Simulation summary

formula & symmetry & system & method & remark & result \\
\hline
KInAu$_{2}$I$_{4}$ & I222 & - & WC & - & mean atomic volume 34.2 Å3/atom \\
BaBi$_{2}$O$_{6}$ & P$\bar{3}$1m & P incorporated on the O sublattice (P$_{\mathrm{O}}$), 1 in every 18 substituted & DFT-HSE06 & doubtful: it includes the strain energy of another functional's geometry & substitution energy E$_{sub}$ 2.10 eV \\
Sn5CdTe3Se3 & P1 & - & BEEF-vdW & doubtful & electron band mass 0.22 mₑ \\
LaPtInGa$_{2}$ & P4/nmm & (100)-oriented surface, 8.8-Å-thick slab & optB86b-vdW & doubtful: it includes the strain energy of another functional's geometry & specific surface energy 1.15 J/m2 \\
Cs4SSe & R-3m & I substituting for S, 1 in 4 & TASK & - & maximum local spin moment 0.011 μB \\
TiNb$_{4}$Mo$_{5}$ & P4/mmm & (110)-oriented surface, 9.0-Å-thick slab & DFT-r2SCAN & - & near-Fermi-level density of states (DOS, window half-width ≈ 0.2 eV) 0.942 states/eV per atom \\
Sc$_{3}$PdO & Cmcm & neutral Sc monovacancy (V$_{\mathrm{Sc}}$) (14-fold site), 30-atom simulation cell, with respect to the elemental phases & MACE-MPA-0 (machine-learned potential) & - & defect formation enthalpy ΔH$_{f}$ 1.83 eV \\
WMo$_{2}$VSe$_{8}$ & Pmm2 & neutral Mo self-interstitial (Mo$_{\mathrm{i}}$), 24-atom simulation cell, with respect to the elemental phases & optB88-vdW & doubtful: the cells may differ in a second way, such as a distortion that only some of them made, so their differences needn't come from the stated change & defect formation enthalpy ΔH$_{f}$ 1.79 eV \\
B2 PdAl & Pm-3m & Sn substituting for Pd, 6.25% Sn & DFT-r2SCAN & - & unit-cell edge length a 3.075 Å; average nearest-neighbor distance at the 8-coordinate dopant site 2.807 Å; relative variation of the volume per atom 2.263 % \\
Al$_{3}$AsSb$_{2}$ & P6$_{3}$mc & (10$\bar{1}$0)-oriented surface, 3.7-Å-thick slab & HSEsol & - & IP 5.64 eV \\
MnPt$_{2}$Al$_{4}$ & R$\bar{3}$m & neutral Al self-interstitial (Al$_{\mathrm{i}}$), 28-atom simulation cell & MS-PBEl & - & near-Fermi-level density of states (DOS, window half-width ≈ 0.4 eV) 0.444 states/eV per atom; spin polarization P close to the Fermi level -22.69 %; total spin magnetic moment of the cell 10.9 μB; maximum local spin moment 3.462 μB \\
L12 MnPt$_{3}$ & Pm$\bar{3}$m & Al incorporated on the Mn sublattice (Al$_{\mathrm{Mn}}$), 1 in every 8 substituted & DFT-r2SCAN & - & unit-cell edge length a 3.906 Å; average nearest-neighbor distance at the 12-coordinate dopant site 2.752 Å; relative variation of the volume per atom -0.126 % \\
MnPtCo$_{2}$Ni$_{4}$B$_{8}$ & Cm & - & MACE-MPA-0 (machine-learned potential) & - & heat of formation -0.23 eV per atom \\
Al$_{5}$NAs$_{4}$ & Cm & (010)-oriented surface, 7.7-Å-thick slab & HISS & doubtful: it includes the strain energy of another functional's geometry & specific surface energy 0.71 J/m2 \\
Cu$_{4}$In & Imma & - & DFT (LDA) & - & near-Fermi-level density of states (DOS, window half-width ≈ 0.2 eV) 0.298 states/eV per atom \\
Pd$_{8}$In$_{2}$Bi & Cmmm & Zn incorporated on the In sublattice (Zn$_{\mathrm{In}}$), 1 in every 6 substituted & DFT-HSE06 & - & near-Fermi-level density of states (DOS, window half-width ≈ 0.4 eV) 0.258 states/eV per atom \\